formula, case, functional, remark, "closest H···F contact, H of the molecule to F of an inhibitor [Å]", precursor Ru height relative to the top of the undisturbed layer (highest heavy atom) [Å], Bader net charge of the adsorbate [e]
bare TiN(100), "bis(ethylcyclopentadienyl)ruthenium adsorbed on a full inhibitor layer of hexafluoroacetylacetone (enol) (bound by Hhfac → C5HO2F6* + ½ H2; 2.8 per nm²), less one molecule per cell,, 1.78 nm² cell", r2SCAN+rVV10, its electronic state is in doubt, 2.48, 1.6, 0.08
amorphous Si3N4 with 4.3 NH2 and 4.3 NH per nm², "bis(ethylcyclopentadienyl)ruthenium adsorbed on a full inhibitor layer of CF3COOH (bound by CF3COOH + NH2* → C2O2F3* + NH3; 3.4 per nm²), 1.16 nm² cell", r2SCAN+rVV10, one patch of a glass that a learned potential made; the slab has a lower form, 2.35, 0.6, 0.06